Computed values

## cesium zinc neptunium sulfide (Cs2ZnNp2S6) (C2/m)
r2SCAN+rVV10 results
heat of formation: -1.55 eV/atom

## Na2GeO2(OH)2·5H2O (P21)
r2SCAN+rVV10 results
heat of formation: -1.31 eV/atom

## Mg-Rh-Sn compound Mg3RhSn2 (Immm)
DFT (r2SCAN) results
heat of formation: -0.32 eV/atom

## V-Mo-Cr compound V5Mo4Cr2 (P-1)
DFT (r2SCAN) results
heat of formation: -0.02 eV/atom

## magnesium iridium germanide (MgIrGe) (P4/nmm)
DFT (r2SCAN) results
heat of formation: -0.47 eV/atom

## Cs2NpI4Cl2 (C2/m)
r2SCAN+rVV10 results
heat of formation: -1.79 eV/atom

## PbPaF7 (P21/m)
DFT (r2SCAN) results
heat of formation: -3.57 eV/atom

## La-Sc-Mg-Au compound LaSc2MgAu4 (R-3m)
DFT (r2SCAN) results
heat of formation: -0.79 eV/atom